Computed values

When a two-dimensional (2D) nanosheet of ZrSn4S2Se8 [Cm] (1 ML) is calculated with rVV10, the EA is 5.82 eV.

We ran r2SCAN on ordered Mg0.25Cd0.25Zn0.5Te (11-20) [R3m] (11.0 Å thick) and found that its EA is 3.41 eV.

We ran PBEsol on ordered Sn0.2Ge0.4Si0.4 (001) [C2/m] (H-capped slab of thickness 11.0 Å) and found that its EA is 3.83 eV.

When the (010) surface of BaAg2Te2 [Pnma] (4.6 Å film) is calculated with HISS, the EA is 2.74 eV.

When CaV2O6 (001) [C2/c] (5.6 Å thick) is calculated with r2SCAN, the EA is 5.52 eV.

When Cs2HgClBr3 (100) [Immm] (8.2 Å thick) is calculated with HISS+SOC, the EA is 3.39 eV.

We ran PBEsol on the (010) surface of Ag2HgGeSe3Te [Cm] (12.6 Å film) and found that its EA is 4.94 eV.

We ran LDA on the (10-10) surface of GaAl2As3 [P63mc] (6.9 Å film) and found that its EA is 4.16 eV.

When the (11-20) surface of BaCeN2 [P63/mmc] (7.3 Å film) is calculated with r2SCAN, the EA is 1.02 eV.

When Rb2CdSnTe4 (100) [I-42m] (13.1 Å thick) is calculated with HISS, the EA is 3.88 eV.

We ran mTASK on AuAlS2 (001) [C2/c] (5.8 Å thick) and found that its EA is 2.43 eV.

When a two-dimensional (2D) nanosheet of NbSe2Cl2 [P-1] (2L) is calculated with r2SCAN+D3(BJ)-ATM, the EA is 4.14 eV.

We ran r2SCAN+D3(BJ)-ATM on the (100) surface of Ba4SbTe2Cl [I4/mmm] (3.4 Å film) and found that its EA is 1.82 eV.

When RbTlS (11-20) [P3m1] (6.4 Å thick) is calculated with HISS, the EA is 2.11 eV.

We ran HSE06 on Ag2S3 (100) [Fdd2] (15.0 Å thick) and found that its EA is 4.06 eV.

When BaPdO3 (11-20) [P6_3mc] (11.3 Å thick) is calculated with r2SCAN+rVV10, the EA is 3.65 eV.

We ran r2SCAN on Po substituting for Te in a sheet of Ti2TeSe6 (1 in 5) and found that its EA is 5.23 eV.

When the (11-20) surface of InBP2 [R3m] (3.6 Å film) is calculated with HSE06 (remark: doubtful: this k-mesh is coarse for a metal), the EA is 4.00 eV.

We ran SOGGA on Ca2ZnNAs (100) [P2_1/m] (19.0 Å thick) and found that its EA is 1.77 eV.

We ran r2SCAN on Ag2GaBS4 (100) [I-4] (8.2 Å thick) and found that its EA is 3.98 eV.

We ran r2SCAN on Y2Ge3N4O3 (100) [P-42_1m] (7.8 Å thick) and found that its EA is 3.63 eV.

We ran LDA on K2Ag2GeS4 (001) [Fddd] (5.2 Å thick) and found that its EA is 3.02 eV.

We ran r2SCAN on the (110) surface of Na5H4F [C2/m] (9.5 Å film) and found that its EA is 0.97 eV.

When K2VCl3F (010) [Immm] (7.3 Å thick) is calculated with HSE06 (remark: not the ground state), the EA is 1.40 eV.

We ran r2SCAN+D3(BJ) on a two-dimensional (2D) nanosheet of SnZnS2 [Cm] (1 ML) (remark: doubtful) and found that its EA is 4.03 eV.

When the (100) surface of RbNaO [P4/nmm] (6.1 Å film) is calculated with BLYP+D3(BJ), the EA is 0.61 eV.

When YScIn2N4 (010) [P2_1/m] (5.0 Å thick) is calculated with r2SCAN, the EA is 3.11 eV.

We ran HSE06 on MgBe2S3 (010) [Cc] (16.4 Å thick) and found that its EA is 2.54 eV.

We ran HISS on the (010) surface of SrCuCo2F8 [Cmmm] (7.2 Å film) and found that its EA is 4.52 eV.

We ran HISS on Bi substituting for Sn in a sheet of SnTeS4 (1 in 12) and found that its EA is 6.54 eV.

We ran LDA on a (010)-oriented film of CaZrO3 (around 10 Å in thickness, indices relative to the ordered structure's axes, outermost Ca exchanged for Sr) and found that its EA is 1.39 eV.

When a two-dimensional (2D) nanosheet of LuInI6 [C2] (2L) is calculated with LDA, the EA is 4.95 eV.